Simulation summary

Task: estimate the DFT-r2SCAN result for Ti₂SiN (space group P6₃/mmc).
Answer: bulk modulus 194 GPa

Q: What does DFT-r2SCAN give for Y₅SiS₄ (space group I4/m)?
A: The bulk modulus is 90 GPa.

Q: What does DFT-r2SCAN give for Ni₄Zr₂ScSi₄ (space group Immm)?
A: The bulk modulus is 168 GPa.

Q: What does DFT-r2SCAN give for In₆Ti₅ (space group Immm)?
A: The bulk modulus is 84 GPa.

Task: estimate the DFT-r2SCAN result for Al₇Pd₂Hf₃ (space group R3̄m).
Answer: bulk modulus 139 GPa

Q: What does DFT-r2SCAN give for RhCa₂Ba (space group Cmcm)?
A: The bulk modulus is 21 GPa.

Q: What does DFT-r2SCAN give for Ag2TeO3 (space group P21/c)?
A: The bulk modulus is 38 GPa.

Task: estimate the r2SCAN+rVV10 result for C₅H₈NO₄Tl (space group P2₁).
Answer: bulk modulus 21 GPa

Q: What does r2SCAN+rVV10 give for CH₃O₇PrS (space group P4₃)?
A: The bulk modulus is 46 GPa.

Q: What does DFT-r2SCAN give for Nb4InC3 (space group P63/mmc)?
A: The bulk modulus is 218 GPa.

Task: estimate the DFT-r2SCAN result for MoNb₁₄Ta (space group P4/mmm).
Answer: bulk modulus 181 GPa

Q: What does DFT-r2SCAN give for Tm₄O₇BCl (space group P2₁/c)?
A: The bulk modulus is 122 GPa.

Q: What does DFT-r2SCAN give for Y2RuAg (space group P4/mmm)?
A: The bulk modulus is 86 GPa.

Task: estimate the r2SCAN+U result for Sr4CoIr3O12 (space group P-1).
Answer: bulk modulus 167 GPa

Task: estimate the DFT-r2SCAN result for MoCsF₇ (space group Pa3̄).
Answer: bulk modulus 16 GPa

Task: estimate the r2SCAN+rVV10 result for Sb₄O₂S₃ (space group P1̄).
Answer: bulk modulus 19 GPa

Task: estimate the r2SCAN+rVV10 result for C3H9Br2N (space group P21/c).
Answer: bulk modulus 13 GPa

Task: estimate the DFT-r2SCAN result for NbGaS₂ (space group P6̄m2).
Answer: bulk modulus 52 GPa

Task: estimate the DFT-r2SCAN result for In₃Au₄Sb₃ (space group P3m1).
Answer: bulk modulus 78 GPa

Q: What does r2SCAN+rVV10 give for InEu₃O (space group Pm3̄m)?
A: The bulk modulus is 53 GPa.

Q: What does DFT-r2SCAN give for ScAuBa₂O₄ (space group P4/mmm)?
A: The bulk modulus is 97 GPa.

Task: estimate the r2SCAN+rVV10 result for TbAl3Cl12 (space group P3112).
Answer: bulk modulus 8 GPa

Q: What does DFT-r2SCAN give for CaP2N4 (space group Cc)?
A: The bulk modulus is 121 GPa.

Q: What does DFT-r2SCAN give for Ni5RuPt4 (space group P4/mmm)?
A: The bulk modulus is 245 GPa.